r²SCAN gives LaAg2Al2 (space group #139) a bulk modulus B0 of 81 GPa. r²SCAN gives Mn3Sc3S8 (space group #12) a bulk modulus B0 of 75 GPa. r²SCAN predicts that Sc3In5 (space group #65) has a bulk modulus B0 of 70 GPa. r²SCAN predicts that BaSr2Ti2O7 (space group #139) has a bulk modulus B0 of 150 GPa. r2SCAN+rVV10 gives C18H10Cl8CuF4N2S2 (space group P-1) a bulk modulus B0 of 13 GPa. r²SCAN predicts that ScMg2CSb (space group #123) has a bulk modulus B0 of 89 GPa. r²SCAN gives Zr4CoAu (space group #124) a bulk modulus B0 of 123 GPa. r²SCAN gives Nb2MoAl (space group #123) a bulk modulus B0 of 182 GPa. r²SCAN predicts that MnTi4N5 (space group I4/m) has a bulk modulus B0 of 267 GPa. r2SCAN+U predicts that Zn2FeV3O11 (space group #2) has a bulk modulus B0 of 133 GPa. r²SCAN predicts that Tm2Co2Al (space group #71) has a bulk modulus B0 of 93 GPa. r²SCAN predicts that YMgCu (space group #189) has a bulk modulus B0 of 63 GPa. r²SCAN gives MnZn5 (space group #65) a bulk modulus B0 of 92 GPa. r²SCAN predicts that In3O3(PO4) (space group #160) has a bulk modulus B0 of 120 GPa. r²SCAN gives KZnBr3·2H2O (space group #14) a bulk modulus B0 of 14 GPa. r²SCAN predicts that Mn2NiAuN (space group #123) has a bulk modulus B0 of 157 GPa.